Simulation summary

T-phase (P42/nmc) HfO<sub>2</sub> (100) film with 5 layers of metal ions and vacuum on both sides, pristine surface, indexed using lattice parameters 3.6, 3.6 and 5.2 Å by PBEsol on r²SCAN+rVV10 geometries (remark: not checked against measurements) → surface formation energy (mean of both faces) 1.61 J/m^2, E<sub>rel</sub> (reference: bulk monoclinic P21/c) 872.5 meV per cation, total energy of the corresponding bulk phase relative to the bulk m-phase (P21/c) 134.8 meV per cation, vacuum-level difference ΔE<sub>vac</sub> between the two sides (absolute value) 0.00 eV
slab model of the monoclinic ZrO<sub>2</sub> (111) surface (P21/c, free-standing, 2 cation layers), lateral cell dimensions optimized, as-cut areas used, no adsorbates by r²SCAN+rVV10 (remark: not checked against measurements; the film left that phase as it relaxed, and what it became depends on the search) → effective coordination number (ECN) in cation layer 1 from the surface, top and bottom averaged 6.9
gaseous GeClI, name: chloroiodogermylene by r²SCAN-D4//ωB97X-D3(BJ) (remark: this method's mean absolute error is over its lab check's limit) → vertical ionisation energy (VIE) 9.40 eV
Os (P6<sub>3</sub>/mmc, hexagonal), free-standing [2-1-10] NW (diameter 0.63 nm), longitudinal transport at 300 K, 6 atoms per period by DFT-r2SCAN (remark: not checked against measurements; its moments are unsure; another spin state competes) → G<sub>ball</sub> 4.74 G₀, ballistic conductance per unit area 1.20 ×10¹⁵ S/m², conductance per unit cross section relative to bulk in the ballistic limit 1.02, (σ/τ)/(σ/τ)_bulk at equal constant τ 0.455
fluorinated (10-10)-oriented wurtzite ZnO, fluorine areal density 11.9×10¹⁴ cm⁻², reaction Zn* + F* + CH3SH(g) → Zn(SCH3)* + HF(g) at a top Zn atom (originally bonded to 4 F and 1 O), 1.34 nm² surface cell by r²SCAN+rVV10 (remark: not checked against measurements; the surface is metastable, as it has a lower form) → ΔE<sub>uptake</sub> of the ligand -0.66 eV
alpha-Ga<sub>2</sub>O<sub>3</sub> (R-3c, rhombohedral), H interstitial (H<sub>i</sub>), +1 charge state, excluding phonon scattering by free carriers, isotropic average by r²SCAN + T-matrix and Boltzmann transport (remark: this method missed its lab check on dopants that give free carriers; the defect's scattering is probably a little low) → threshold defect concentration (10% decrease in lattice thermal conductivity κ<sub>lat</sub>, 300 K) 1.8e+20 cm⁻³
a-InGaZnO<sub>4</sub> obtained at a quenching rate of 270 K ps⁻¹, Ga atom (bonded to 4 O at 1.83 to 1.87 Å), quenched, defect-free, sample ID 3 by LAK on r²SCAN geometries (remark: such values missed their lab check; a learned potential made the glass; the sign means little, as η is near 1) → C_Q(⁷¹Ga) -15.3 MHz
HfO<sub>2</sub>/SiO<sub>2</sub> (La-doped) on Si(001), O atom (bonded to 2 Si at 1.62 to 1.73 Å with an angle of 153°; 1.7 Å from the defect's centre; at the Si/SiO2 interface at the channel's upper face) at a Si dangling bond (backed by two Si and one O) (charge -1; 0.2 Å into the Si from the Si/SiO2 interface at the channel's upper face) in a stack by HSE06 ΔSCF (remark: atoms' shifts narrowly missed their lab check; one small model of the interface) → XPS binding-energy shift of O 1s from the same atom's defect-free value -1.09 eV
CaSi2 (R-3m), interstitial O by RPBE + defect scattering theory (remark: not checked against measurements) → isotropic average of the dilute-limit defect resistivity per at.% 20.3 μΩ cm per at.%
hydrogenated a-SiC containing 42 atom % H (Si<sub>40</sub>C<sub>44</sub>H<sub>60</sub> supercell), reaction Si-H + HF → Si-F + H2 of one molecule with one Si-H bond, attack at Si with bonds of 1.49 Å to H and 1.86, 1.90 and 1.92 Å to C, leaving H attached to 1 Si, at one 1.49 Å bond selected for a low-energy TS by rev-vdW-DF2 on r²SCAN+rVV10 geometries (remark: not checked against measurements; the glass is a bond-switching model) → E(pre-reaction complex) − E(empty glass) − E(free molecule) -0.35 eV
gaseous Hf(OH)3, name: trihydroxohafnium by ωB97X-D3(BJ) → ZPE correction 0.999 eV, lowest harmonic vibrational frequency 50 cm-1, ω<sub>max</sub> (harmonic) 4038 cm-1
monoclinic (P21/c) HfO2 with Y on 6.25% of the cation sites and compensating vacancies on 1.56% of the O sites, clamped to the polar phase's (111) plane at +1% biaxial strain, in its own lowest orientation, one quasi-random Hf30Y2O63 cell by DFT-PBEsol (remark: not checked against measurements) → theoretical VBM–CBM gap (counting any defect levels) 3.51 eV
wurtzite GaN, Na atom occupying a Ga lattice site (Na<sub>Ga</sub>), charge -1, spin 1/2, about Cs symmetry, nucleus: Ga with 4 N at 1.93 to 1.94 Å, 1.94 Å from the atom with the most spin, mean of 2 alike by DFT-HSE06 → ⁶⁹Ga quadrupolar coupling constant C<sub>Q</sub> 15.1 MHz, η<sub>Q</sub> 0.21, ∫(ρ↑ − ρ↓) dV over the atom's Voronoi cell -0.007 electrons, s-projected spin magnetization within the atom's PAW sphere -0.006 electrons, site-projected net spin of p character (PAW sphere) -0.012 electrons, N<sub>d</sub>↑ − N<sub>d</sub>↓ in the atom's PAW sphere 0.009 electrons
alpha-quartz SiO<sub>2</sub> (P3<sub>2</sub>21, trigonal), complex of a B atom occupying a Si lattice site and the Na interstitial (B<sub>Si</sub>–Na<sub>i</sub>), charge 0, C1 symmetry, local vibrational mode: the 3rd highest of 3, in a phonon gap by RPBE at r²SCAN's lattice (remark: its lab check passed, but had no case like this; may lie within the host's longitudinal optical band) → ω<sub>harm</sub> 870 cm-1
gaseous SiI(NMe2)3, name: tris(dimethylamino)iodosilane by ωB97M-V//ωB97X-D3(BJ) (remark: not checked against measurements; the ion is at best metastable; a dipole-bound anion wouldn't show in this basis) → electron affinity (adiabatic) -0.30 eV
the reaction SiBr2CH3* → SiBrCH3* + Br* on Si-terminated C49-TiSi2(021) (axes a < c < b) by harmonic transition-state theory on RPBE//rev-vdW-DF2 (remark: no saddle, as the path falls straight to the products) → lg(k<sub>fwd</sub>/s⁻¹) at 200 °C 9.6, lg(k<sub>fwd</sub>/s⁻¹) at 300 °C 10.2, lg(k<sub>fwd</sub>/s⁻¹) at 400 °C 10.6, log10 of the backward rate constant in site⁻¹ s⁻¹ at 300 °C and unit coverages 5.4
amorphous In-Zn oxide (In:Zn = 1:3), Zn atom (bonded to 4 O; to 5 O without the defect; 2.92 Å from the defect) at interstitial H (charge -1; as H on metal; nearest metals Zn at 1.6 Å, Zn at 1.7 Å, Zn at 2.6 Å, Zn at 2.6 Å and Zn at 2.8 Å) by LAK on r²SCAN geometries (remark: such values missed their lab check; a learned potential made the glass; usually not the lowest form at this charge; includes a lasting rearrangement of the glass; the sign means little, as η is near 1) → ⁶⁷Zn quadrupole coupling constant (C_Q) -24.2 MHz
gaseous Ta(OMe), name: methoxotantalum by binary-encounter-Bethe (BEB) theory on Hartree-Fock orbitals with an ωB97M-V threshold (remark: not checked against measurements; Hartree-Fock's electronic state may differ from DFT's) → electron-impact TICS at 50 eV 9.99 Å², electron-impact TICS at 70 eV 10.2 Å², electron-impact TICS at 100 eV 9.67 Å², electron-impact TICS at 200 eV 7.55 Å², electron-impact TICS at 500 eV 4.42 Å², electron-impact TICS at 1000 eV 2.68 Å²
gaseous ZrF2(OH)2, name: difluorodihydroxozirconium by PBE0-D3(BJ)//ωB97X-D3(BJ) (remark: not checked against measurements) → vertical ionisation energy (VIE) 11.79 eV, adiabatic IP 11.14 eV
wurtzite Zn0.67Mg0.33O with Y on 4.17% of the cation sites and compensating vacancies on 2.08% of the cation sites, stress-free, one quasi-random Zn29Mg16Y2O48 cell by r²SCAN+rVV10 → volumetric mass density 4.710 g/cm3, effective frequency of polar phonons polarised perpendicular to c 435 cm-1, effective polar phonon frequency along c 364 cm-1
1L-GaTe (GaSe type) on polar 1L α-In<sub>2</sub>Se<sub>3</sub>, 1×1 on 1×1 cells, the polar layer strained to fit, the polar layer's dipole away from GaSe-type GaTe, which lies on its sixfold side by r²SCAN+rVV10 (remark: not checked against measurements) → valence band edge of GaSe-type GaTe relative to the vacuum below the polar layer -4.388 eV, conduction band offset (GaSe-type GaTe's edge minus the polar layer's) 1.484 eV, conduction band edge of GaSe-type GaTe relative to the vacuum below the polar layer -2.608 eV
Si (Fd-3m) with B on 0.781% of the Si sites (3.9×10²⁰ cm⁻³), periodic array of neutral dopants, at the undoped r2SCAN lattice, no spin-orbit coupling by HSE06 on r²SCAN geometries (remark: not checked against measurements) → E<sub>V</sub> − E<sub>F</sub> (undoped host with the same number of holes in jellium) 0.165 eV
hydroxylated MgO(111), with 13.1 bridging OH per nm², band of the antisymmetric Si-C stretch of CH3 bonded to Si (mixed with the rock of CH3 bonded to Si; one mode per cell) at the reacting site after the step O-H* + SiMe3(NMe2) → O-SiMe3* + HNMe2, 0.9 nm² cell by rev-vdW-DF2 (remark: not checked against measurements; the product may have lower forms) → out-of-plane IR intensity per cell 0.0 km/mol
(100) LiF surface, reaction Li(CO)2* + F* → Li vacancy + LiF(CO)2(g) at a top Li atom (originally bonded to 5 F), 1.18 nm² surface cell by ωB97M-V//r²SCAN+rVV10 (remark: not checked against measurements; a state may be metastable) → energy to desorb the etch product 2.04 eV